Task: estimate the PBEsol+D3 result for tetragonal Cs3AuBr2 (No. 139).
Answer: calculated smallest direct gap 2.532 eV

Q: What does DFT-LDA give for cubic W6RhNi (No. 200)?
A: The density of states within about 0.2 eV of the Fermi level is 1.081 states/eV per atom.